{"formula": "La15MgIn4", "sg": "P4/mmm", "xc": "r2SCAN", "fractional change in magnetic moment per fractional change in volume": 24.3, "bulk modulus [GPa]": 33.5}
{"formula": "δ-TiH2", "sg": "Fm-3m", "lab value": "TiH2 (phase not stated): bulk modulus 142 GPa", "xc": "r2SCAN", "fractional change in magnetic moment per fractional change in volume": 4.15, "bulk modulus [GPa]": 148}